When a random solid solution of Cu₂HgGe₀.₂₆₇Sn₀.₇₃₃S₄ [I4̄2m, No. 121] is calculated with DFT-HSE06, the calculated bandgap bowing coefficient b is 0.04 eV.
When a random solid solution of AgInTeSe [I4̄2d, No. 122] is calculated with DFT-HSE06, the calculated bandgap bowing coefficient b is 0.29 eV.
We ran DFT-HSE06 on a random solid solution of CdGe₀.₇₅Si₀.₂₅As₂ [I4̄2d, No. 122] and found that its calculated bandgap bowing coefficient b is 0.12 eV.
We ran DFT-HSE06 on a random solid solution of Bi₂Te₂Se₀.₇₃₃S₀.₂₆₇ [R3̄m, No. 166] and found that its calculated bandgap bowing coefficient b is 0.11 eV.
When a random solid solution of Lu₀.₅Tb₀.₅VO₄ [I4₁/amd, No. 141] is calculated with DFT-HSE06 (remark: 4f levels left out), the calculated bandgap bowing coefficient b is 0.02 eV.
We ran DFT-HSE06 on a random alloy of Cu1.083Ag1.917AsS4 [Pmn21] and found that its calculated bandgap bowing coefficient b is 0.53 eV.
We ran DFT-HSE06 on a random alloy of CdGe0.125Si0.875As2 [I-42d] and found that its calculated bandgap bowing coefficient b is 0.27 eV.
When a random solid solution of (Bi₀.₁Sb₀.₉)₂Te₃ [R3̄m, No. 166] is calculated with DFT-HSE06, the calculated bandgap bowing coefficient b is 0.32 eV.
When a random solid solution of Bi₂O₂Te₀.₂₅Se₀.₇₅ [I4/mmm, No. 139] is calculated with DFT-HSE06, the calculated bandgap bowing coefficient b is 0.36 eV.
When a random solid solution of Bi₂Te₁.₈₆₇Se₁.₁₃₃ [R3̄m, No. 166] is calculated with DFT-HSE06, the calculated bandgap bowing coefficient b is 0.36 eV.
When a random solid solution of Cu₂ZnGeS₁.₅Se₂.₅ [I4̄2m, No. 121] is calculated with DFT-HSE06, the calculated bandgap bowing coefficient b is 0.15 eV.
We ran DFT-HSE06 on a random solid solution of Bi₂Te₁.₁₃₃Se₁.₈₆₇ [R3̄m, No. 166] and found that its calculated bandgap bowing coefficient b is 0.30 eV.
We ran DFT-HSE06 on a random solid solution of (Bi₀.₇₅In₀.₂₅)₂Se₃ [R3̄m, No. 166] and found that its calculated bandgap bowing coefficient b is -1.32 eV.